{"compound": "Bi1 H6 Na1", "space_group": "No. 148", "system": "neutral Bi-on-Na antisite, (0001)-oriented, in-plane biaxial strain of -1.5%, supercell size 32 atoms", "method": "PBE", "mean outward displacement of first-shell atoms from the defect site [Å]": -0.201, "displacement d_max of the most displaced host atom [Å]": 0.246}
{"compound": "(100) Al2 As3 Ga1 surface", "space_group": "No. 44", "system": "12.1 Å thick film", "method": "HSE06@PBE", "ionization energy [eV]": 5.6}
{"compound": "Ge3 O8 Si1", "space_group": "No. 5", "system": "neutral Ge vacancy (site 2 of 2), 24-site supercell", "method": "r²SCAN", "mean outward displacement of first-shell atoms from the defect site [Å]": -0.457, "displacement d_max of the most displaced host atom [Å]": 1.530}
{"compound": "Co3 Pd1", "space_group": "No. 221", "method": "rSCAN", "density of states within about 0.4 eV of the Fermi energy [states/eV per atom]": 0.816, "spin polarization near the Fermi level [%]": -69.64, "maximum local spin moment [Bohr magnetons]": 2.003, "alloy formation energy referenced to the Fm-3m phases of palladium and cobalt [meV per atom]": 42.89}
{"compound": "ScIn3N4", "space_group": "P-43m", "method": "PET-MAD-S 1.6 (machine-learned potential)", "mixing energy relative to ScN and InN in the F-43m structure [meV per atom]": 18.27}
{"compound": "S1 Se3 Sn2", "space_group": "No. 7", "system": "two-dimensional structure, 2-layer stack", "method": "r²SCAN", "remark": "doubtful", "ionization energy [eV]": 6.3}
{"compound": "(11-20) WC-type niobium(III) nitride surface", "system": "10.3 Å thick film", "method": "PBEsol", "surface energy σ [J/m2]": 3.2}
{"compound": "Si3 Sn1", "space_group": "No. 187", "system": "substitutional Sb impurity at the Si site (next to 4 Si), 1/24 substitution", "method": "PBE", "lattice parameter a [Å]": 4.091, "lattice parameter c [Å]": 13.44, "mean dopant–neighbour distance over the 4 closest atoms [Å]": 2.651, "relative change in volume per atom [%]": 1.831}